monoclinic HfGe3O8 (Pm) | DFT-PBEsol | average of the 5 shortest interatomic distances from the Ge site 1.853 angstrom